Calculated properties

At the harmonic transition-state theory on r2SCAN+rVV10//rev-vdW-DF2 level, the reaction Al(CH3)2ClI* → Al(CH3)2I* + Cl* on Al-terminated γ-TiAl(110) (remark: the same calculation in rev-vdW-DF2 missed its lab check on barriers; a lower path, on which other bonds change too, may exist; the slab's lower magnetic state isn't used; a reactant or product has no intact minimum; further bonds break past the saddle) shows a log10 of the rate constant of the forward reaction in s⁻¹ at 200 °C of 3.5, a log10 of the rate constant of the forward reaction in s⁻¹ at 300 °C of 5.2 and a log10 of the rate constant of the forward reaction in s⁻¹ at 400 °C of 6.4.

According to harmonic transition-state theory on r2SCAN+rVV10//rev-vdW-DF2, the reaction CH2NH* → CH2N* + H* on Si-terminated ZrSi2(021) (axes c < a < b) (remark: the same calculation in rev-vdW-DF2 missed its lab check on barriers) has a log10 of the rate constant of the forward reaction in s⁻¹ at 200 °C of 1.6, a log10 of the rate constant of the forward reaction in s⁻¹ at 300 °C of 3.6, a log10 of the rate constant of the forward reaction in s⁻¹ at 400 °C of 5.1, a base-10 logarithm of the per-site reverse rate constant in s⁻¹ at 300 °C and unit coverages of -0.5 and a log10 of the fraction of gas-phase collisions with the surface that lead to reaction at 300 °C of 0.0.

At the harmonic transition-state theory on r2SCAN+rVV10//rev-vdW-DF2 level, the reaction AlBr2I* → AlBrI* + Br* on Al/Sc-terminated Al3Sc(111) (remark: the same calculation in rev-vdW-DF2 missed its lab check on barriers) shows a log10 of the rate constant of the forward reaction in s⁻¹ at 200 °C of 9.2, a log10 of the rate constant of the forward reaction in s⁻¹ at 300 °C of 9.8, a log10 of the rate constant of the forward reaction in s⁻¹ at 400 °C of 10.2, a base-10 logarithm of the per-site reverse rate constant in s⁻¹ at 300 °C and unit coverages of 8.8 and a log10 of the fraction of gas-phase collisions with the surface that lead to reaction at 300 °C of 0.0.

At the harmonic transition-state theory on rev-vdW-DF2 level, the reaction Ru(Cp)* → Ru(cyclo[CCHCHCHCH])* + H* on Ru(0001) precovered with 3.9 CN per nm² (1.02 nm² surface supercell) (remark: this method missed its lab check on clean surfaces' barriers) shows a log10 of the rate constant of the forward reaction in s⁻¹ at 200 °C of 4.7, a log10 of the rate constant of the forward reaction in s⁻¹ at 300 °C of 6.2, a log10 of the rate constant of the forward reaction in s⁻¹ at 400 °C of 7.2 and a base-10 logarithm of the per-site reverse rate constant in s⁻¹ at 300 °C and unit coverages of 7.2.

At the harmonic transition-state theory on rev-vdW-DF2 level, the loss of one H atom from adsorbed CH2CCHC(CH2)O to the Mo(110) surface, leaving CH2C(O)CHCCH* and H* (remark: this method missed its lab check on barriers) shows a log10 of the rate constant of the forward reaction in s⁻¹ at 200 °C of 10.1, a log10 of the rate constant of the forward reaction in s⁻¹ at 300 °C of 10.6, a log10 of the rate constant of the forward reaction in s⁻¹ at 400 °C of 11.0 and a base-10 logarithm of the per-site reverse rate constant in s⁻¹ at 300 °C and unit coverages of 3.3.

According to harmonic transition-state theory on r2SCAN+rVV10//rev-vdW-DF2, CCNH2(a) → CCNH(a) + H(a) on NiSi(111)-Ni/Si (remark: the same calculation in rev-vdW-DF2 missed its lab check on barriers) has a log10 of the rate constant of the forward reaction in s⁻¹ at 200 °C of 3.2, a log10 of the rate constant of the forward reaction in s⁻¹ at 300 °C of 4.9, a log10 of the rate constant of the forward reaction in s⁻¹ at 400 °C of 6.1 and a base-10 logarithm of the per-site reverse rate constant in s⁻¹ at 300 °C and unit coverages of -1.4.

According to harmonic transition-state theory on RPBE//rev-vdW-DF2, the reaction N2H4* → 2 NH2* on Rh(111) precovered with 6.0 Cl per nm² (1.01 nm² cell) (remark: the barrier may be too low, as DFT didn't follow the whole path) has a log10 of the rate constant of the forward reaction in s⁻¹ at 200 °C of 7.8, a log10 of the rate constant of the forward reaction in s⁻¹ at 300 °C of 9.0, a log10 of the rate constant of the forward reaction in s⁻¹ at 400 °C of 9.9 and a base-10 logarithm of the per-site reverse rate constant in s⁻¹ at 300 °C and unit coverages of 2.9.

According to harmonic transition-state theory on rev-vdW-DF2, the reaction CH2CCH2* → CH2CCH* + H* on Mo/N-terminated β-Mo2N(001) (remark: this method missed its lab check on barriers) has a log10 of the rate constant of the forward reaction in s⁻¹ at 200 °C of 8.6, a log10 of the rate constant of the forward reaction in s⁻¹ at 300 °C of 9.4, a log10 of the rate constant of the forward reaction in s⁻¹ at 400 °C of 10.0, a base-10 logarithm of the per-site reverse rate constant in s⁻¹ at 300 °C and unit coverages of 7.8 and a log10 of the fraction of gas-phase collisions with the surface that lead to reaction at 300 °C of 0.0.

At the harmonic transition-state theory on r2SCAN+rVV10//rev-vdW-DF2 level, the reaction CH3C(CH3)NH* → CH3C(CH3)N* + H* on Al-terminated Al3Ta(110) (remark: the same calculation in rev-vdW-DF2 missed its lab check on barriers; a structure isn't fully relaxed; the program warned about an electronic state) shows a log10 of the rate constant of the forward reaction in s⁻¹ at 200 °C of 3.2, a log10 of the rate constant of the forward reaction in s⁻¹ at 300 °C of 4.9, a log10 of the rate constant of the forward reaction in s⁻¹ at 400 °C of 6.1 and a log10 of the fraction of gas-phase collisions with the surface that lead to reaction at 300 °C of -0.7.

According to harmonic transition-state theory on optB88-vdW//rev-vdW-DF2, the reaction cyclo[CH2CH2CH2CHCH2CH2CHCH]* → cod* + H* on Al/Ir-terminated IrAl(110) (cod: 1,5-cyclooctadiene) (remark: the same calculation in rev-vdW-DF2 missed its lab check on barriers; the barrier may be too low, as DFT didn't follow the whole path) has a log10 of the rate constant of the forward reaction in s⁻¹ at 200 °C of 5.8, a log10 of the rate constant of the forward reaction in s⁻¹ at 300 °C of 7.1, a log10 of the rate constant of the forward reaction in s⁻¹ at 400 °C of 8.0 and a base-10 logarithm of the per-site reverse rate constant in s⁻¹ at 300 °C and unit coverages of 1.4.

According to harmonic transition-state theory on RPBE//rev-vdW-DF2, CHOH* -> HCO* + H* on IrSi(011) with Si termination, in the b < a < c setting has a log10 of the rate constant of the forward reaction in s⁻¹ at 200 °C of 6.2, a log10 of the rate constant of the forward reaction in s⁻¹ at 300 °C of 7.3, a log10 of the rate constant of the forward reaction in s⁻¹ at 400 °C of 8.0 and a base-10 logarithm of the per-site reverse rate constant in s⁻¹ at 300 °C and unit coverages of 0.8.

According to harmonic transition-state theory on r2SCAN+rVV10//rev-vdW-DF2, formation of cyclo[CH2CH2CHCHCH]* and H* from cyclo[CH2CH2CH2CHCH]* on the Ni(111) facet (remark: the same calculation in rev-vdW-DF2 missed its lab check on barriers) has a log10 of the rate constant of the forward reaction in s⁻¹ at 200 °C of 9.5, a log10 of the rate constant of the forward reaction in s⁻¹ at 300 °C of 10.1, a log10 of the rate constant of the forward reaction in s⁻¹ at 400 °C of 10.6, a base-10 logarithm of the per-site reverse rate constant in s⁻¹ at 300 °C and unit coverages of 8.1 and a log10 of the fraction of gas-phase collisions with the surface that lead to reaction at 300 °C of 0.0.

At the harmonic transition-state theory on rev-vdW-DF2 level, the reaction HBr* → Br* + H* on Si/Ti-terminated C54-TiSi2(131) (axes a < b < c) (remark: this method missed its lab check on barriers; the saddle is mainly another motion than the bond's breaking) shows a log10 of the rate constant of the forward reaction in s⁻¹ at 200 °C of 12.9, a log10 of the rate constant of the forward reaction in s⁻¹ at 300 °C of 12.9, a log10 of the rate constant of the forward reaction in s⁻¹ at 400 °C of 12.9, a base-10 logarithm of the per-site reverse rate constant in s⁻¹ at 300 °C and unit coverages of -4.9 and a log10 of the fraction of gas-phase collisions with the surface that lead to reaction at 300 °C of -0.2.

According to harmonic transition-state theory on optB88-vdW//rev-vdW-DF2, scission of SiH2I2* into SiHI2* and H* on the (100) face of the δ phase of Ni2Si terminated by Ni (axes b < a < c) (remark: the same calculation in rev-vdW-DF2 missed its lab check on barriers; an adsorbate has partly split; it probably has a faster way to split) has a log10 of the rate constant of the forward reaction in s⁻¹ at 200 °C of 10.7, a log10 of the rate constant of the forward reaction in s⁻¹ at 300 °C of 11.0 and a log10 of the rate constant of the forward reaction in s⁻¹ at 400 °C of 11.3.

At the harmonic transition-state theory on optB88-vdW//rev-vdW-DF2 level, CHCHCHCHCH(a) → CHCHCHCCH(a) + H(a) on CoSi(100)-Co/Si (remark: the same calculation in rev-vdW-DF2 missed its lab check on barriers) shows a log10 of the rate constant of the forward reaction in s⁻¹ at 200 °C of 4.7, a log10 of the rate constant of the forward reaction in s⁻¹ at 300 °C of 6.1, a log10 of the rate constant of the forward reaction in s⁻¹ at 400 °C of 7.2 and a base-10 logarithm of the per-site reverse rate constant in s⁻¹ at 300 °C and unit coverages of 10.9.

At the harmonic transition-state theory on r2SCAN+rVV10//rev-vdW-DF2 level, the reaction Al(C2H5)3* → Al(C2H5)2* + C2H5* on Al/Ni-terminated NiAl(110) precovered with 6.4 CO per nm² (0.94 nm² cell) (remark: the same calculation in rev-vdW-DF2 missed its lab check on clean surfaces' barriers; the saddle has no imaginary mode on a rigid slab; may be too fast, as any rise to the separated fragments isn't counted) shows a log10 of the rate constant of the forward reaction in s⁻¹ at 200 °C of 9.1, a log10 of the rate constant of the forward reaction in s⁻¹ at 300 °C of 9.3, a log10 of the rate constant of the forward reaction in s⁻¹ at 400 °C of 9.5 and a log10(sr) at 300 °C, with sr the reactive sticking coefficient without blocking by the layer of -1.9.

According to harmonic transition-state theory on rev-vdW-DF2, the reaction Ti(CH3CH(CH2)CH3)(N(CH3)2)2Cl* → Ti(N(CH3)2)2Cl* + CH3CH(CH2)CH3* on Al-terminated Al3Ti(110) (remark: this method missed its lab check on barriers) has a log10 of the rate constant of the forward reaction in s⁻¹ at 200 °C of 7.9, a log10 of the rate constant of the forward reaction in s⁻¹ at 300 °C of 8.9, a log10 of the rate constant of the forward reaction in s⁻¹ at 400 °C of 9.5 and a base-10 logarithm of the per-site reverse rate constant in s⁻¹ at 300 °C and unit coverages of 2.6.

According to harmonic transition-state theory on rev-vdW-DF2, the reaction H2* → 2 H* on Ir(211) (remark: this method missed its lab check on barriers; it probably has a faster way to split; the saddle is mainly another motion than the bond's breaking) has a log10 of the rate constant of the forward reaction in s⁻¹ at 200 °C of 10.3, a log10 of the rate constant of the forward reaction in s⁻¹ at 300 °C of 10.5, a log10 of the rate constant of the forward reaction in s⁻¹ at 400 °C of 10.6, a base-10 logarithm of the per-site reverse rate constant in s⁻¹ at 300 °C and unit coverages of 0.6 and a log10 of the fraction of gas-phase collisions with the surface that lead to reaction at 300 °C of -1.1.

According to harmonic transition-state theory on optB88-vdW//rev-vdW-DF2, CHC* dissociation into CH* and C* on the Hf/N-terminated HfN(100) surface (remark: the same calculation in rev-vdW-DF2 missed its lab check on barriers; the program warned about an electronic state) has a log10 of the rate constant of the forward reaction in s⁻¹ at 200 °C of -16.4, a log10 of the rate constant of the forward reaction in s⁻¹ at 300 °C of -11.4, a log10 of the rate constant of the forward reaction in s⁻¹ at 400 °C of -7.8 and a base-10 logarithm of the per-site reverse rate constant in s⁻¹ at 300 °C and unit coverages of 4.3.

At the harmonic transition-state theory on RPBE//rev-vdW-DF2 level, the reaction Cu(CF3C(O)CC(CF3)O)(vtms)* → Cu(vtms)* + CF3C(O)CC(CF3)O* on Al-terminated θ-CuAl2(001) (vtms: vinyltrimethylsilane, SiC5H12) shows a log10 of the rate constant of the forward reaction in s⁻¹ at 200 °C of 6.4, a log10 of the rate constant of the forward reaction in s⁻¹ at 300 °C of 7.7, a log10 of the rate constant of the forward reaction in s⁻¹ at 400 °C of 8.6 and a base-10 logarithm of the per-site reverse rate constant in s⁻¹ at 300 °C and unit coverages of -0.4.

According to harmonic transition-state theory on r2SCAN+rVV10//rev-vdW-DF2, CH3NC(CH2)N(ads) → CH2NC(CH2)N(ads) + H(ads) on Si-terminated NiSi2(111) (remark: the same calculation in rev-vdW-DF2 missed its lab check on barriers) has a log10 of the rate constant of the forward reaction in s⁻¹ at 200 °C of 0.9, a log10 of the rate constant of the forward reaction in s⁻¹ at 300 °C of 3.1, a log10 of the rate constant of the forward reaction in s⁻¹ at 400 °C of 4.6 and a base-10 logarithm of the per-site reverse rate constant in s⁻¹ at 300 °C and unit coverages of 6.1.

At the harmonic transition-state theory on RPBE//rev-vdW-DF2 level, the reaction RuF4* → RuF3* + F* on Al-terminated RuAl(100) (remark: further bonds break past the saddle) shows a log10 of the rate constant of the forward reaction in s⁻¹ at 200 °C of 8.8, a log10 of the rate constant of the forward reaction in s⁻¹ at 300 °C of 9.6, a log10 of the rate constant of the forward reaction in s⁻¹ at 400 °C of 10.2 and a base-10 logarithm of the per-site reverse rate constant in s⁻¹ at 300 °C and unit coverages of 7.4.

According to harmonic transition-state theory on RPBE//rev-vdW-DF2, the reaction Al(CH3)Cl2* → AlCl2* + CH3* on Cu(111) has a log10 of the rate constant of the forward reaction in s⁻¹ at 200 °C of 4.6, a log10 of the rate constant of the forward reaction in s⁻¹ at 300 °C of 6.0, a log10 of the rate constant of the forward reaction in s⁻¹ at 400 °C of 7.0, a base-10 logarithm of the per-site reverse rate constant in s⁻¹ at 300 °C and unit coverages of 10.3 and a log10 of the fraction of gas-phase collisions with the surface that lead to reaction at 300 °C of -9.9.

At the harmonic transition-state theory on RPBE//rev-vdW-DF2 level, CH3C(CH2)OH(ads) → CH3C(CH)OH(ads) + H(ads) on Si-terminated RhSi(011) (MnP type, axes b < a < c) shows a log10 of the rate constant of the forward reaction in s⁻¹ at 200 °C of 8.1, a log10 of the rate constant of the forward reaction in s⁻¹ at 300 °C of 9.0, a log10 of the rate constant of the forward reaction in s⁻¹ at 400 °C of 9.6, a base-10 logarithm of the per-site reverse rate constant in s⁻¹ at 300 °C and unit coverages of 6.6 and a log10 of the fraction of gas-phase collisions with the surface that lead to reaction at 300 °C of -6.1.

According to harmonic transition-state theory on rev-vdW-DF2, the reaction AlCl2* → AlCl* + Cl* on Al/Rh-terminated RhAl(110) (remark: this method missed its lab check on barriers) has a log10 of the rate constant of the forward reaction in s⁻¹ at 200 °C of 11.2, a log10 of the rate constant of the forward reaction in s⁻¹ at 300 °C of 11.4, a log10 of the rate constant of the forward reaction in s⁻¹ at 400 °C of 11.6 and a base-10 logarithm of the per-site reverse rate constant in s⁻¹ at 300 °C and unit coverages of 10.9.

According to harmonic transition-state theory on optB88-vdW//rev-vdW-DF2, the elementary step WO2Cl2* + Al* → WO2Cl* + AlCl* on W(110) (remark: the same calculation in rev-vdW-DF2 missed its lab check on barriers; a pose with a barely broken bond is lower; the barrier may be too low, as DFT didn't follow the whole path) has a log10 of the site-normalized forward rate constant in s⁻¹ at unit coverages, 200 °C of 10.4, a log10 of the site-normalized forward rate constant in s⁻¹ at unit coverages, 300 °C of 10.9 and a log10 of the site-normalized forward rate constant in s⁻¹ at unit coverages, 400 °C of 11.2.

According to harmonic transition-state theory on r2SCAN+rVV10//rev-vdW-DF2, the formation of cyclo[CH(SiH)CHCHCHCH]* and H* from cyclo[CH(SiH2)CHCHCHCH]* on the Sc/Si-terminated ScSi(010) slab (bulk axes c < a < b) (remark: the same calculation in rev-vdW-DF2 missed its lab check on barriers; the program warned about an electronic state) has a log10 of the rate constant of the forward reaction in s⁻¹ at 200 °C of 6.4, a log10 of the rate constant of the forward reaction in s⁻¹ at 300 °C of 7.6, a log10 of the rate constant of the forward reaction in s⁻¹ at 400 °C of 8.5 and a base-10 logarithm of the per-site reverse rate constant in s⁻¹ at 300 °C and unit coverages of 7.4.

According to harmonic transition-state theory on optB88-vdW//rev-vdW-DF2, the elementary step CH3C(CH)O* + O* → CH3C(C)O* + OH* on Co(0001) (remark: the same calculation in rev-vdW-DF2 missed its lab check on barriers) has a log10 of the site-normalized forward rate constant in s⁻¹ at unit coverages, 200 °C of 0.2, a log10 of the site-normalized forward rate constant in s⁻¹ at unit coverages, 300 °C of 2.4, a log10 of the site-normalized forward rate constant in s⁻¹ at unit coverages, 400 °C of 4.1 and a base-10 logarithm of the per-site reverse rate constant in s⁻¹ at 300 °C and unit coverages of 5.6.

According to harmonic transition-state theory on RPBE//rev-vdW-DF2, the reaction RuCl4* + SiCl3* → RuCl3* + SiCl4* on Ru/Si-terminated CsCl-type RuSi(110) (remark: the barrier may be too low, as DFT didn't follow the whole path; only an estimate, as no saddle converged) has a log10 of the site-normalized forward rate constant in s⁻¹ at unit coverages, 200 °C of -4.1, a log10 of the site-normalized forward rate constant in s⁻¹ at unit coverages, 300 °C of -1.1, a log10 of the site-normalized forward rate constant in s⁻¹ at unit coverages, 400 °C of 1.0 and a base-10 logarithm of the per-site reverse rate constant in s⁻¹ at 300 °C and unit coverages of 1.1.

According to harmonic transition-state theory on optB88-vdW//rev-vdW-DF2, the reaction SiIOC(CH3)(CHC(CH3)(O))* → SiOC(CH3)(CHC(CH3)(O))* + I* on Si-terminated CoSi2(111) (remark: the same calculation in rev-vdW-DF2 missed its lab check on barriers) has a log10 of the rate constant of the forward reaction in s⁻¹ at 200 °C of 6.6, a log10 of the rate constant of the forward reaction in s⁻¹ at 300 °C of 7.7, a log10 of the rate constant of the forward reaction in s⁻¹ at 400 °C of 8.4 and a base-10 logarithm of the per-site reverse rate constant in s⁻¹ at 300 °C and unit coverages of 7.3.

At the harmonic transition-state theory on r2SCAN+rVV10//rev-vdW-DF2 level, SiCl3CH3(ads) → SiCl2CH3(ads) + Cl(ads) on Si-terminated TaSi2(10-12) (remark: the same calculation in rev-vdW-DF2 missed its lab check on barriers) shows a log10 of the rate constant of the forward reaction in s⁻¹ at 200 °C of 5.1, a log10 of the rate constant of the forward reaction in s⁻¹ at 300 °C of 6.3, a log10 of the rate constant of the forward reaction in s⁻¹ at 400 °C of 7.2, a base-10 logarithm of the per-site reverse rate constant in s⁻¹ at 300 °C and unit coverages of -0.6 and a log10 of the fraction of gas-phase collisions with the surface that lead to reaction at 300 °C of -6.3.

At the harmonic transition-state theory on optB88-vdW//rev-vdW-DF2 level, splitting of CHCHCHCH* into CHCHCH* + CH* on the mixed nitrogen/titanium-terminated TiN(100) surface (remark: the same calculation in rev-vdW-DF2 missed its lab check on barriers) shows a log10 of the rate constant of the forward reaction in s⁻¹ at 200 °C of -9.0, a log10 of the rate constant of the forward reaction in s⁻¹ at 300 °C of -5.4, a log10 of the rate constant of the forward reaction in s⁻¹ at 400 °C of -2.9 and a base-10 logarithm of the per-site reverse rate constant in s⁻¹ at 300 °C and unit coverages of 6.9.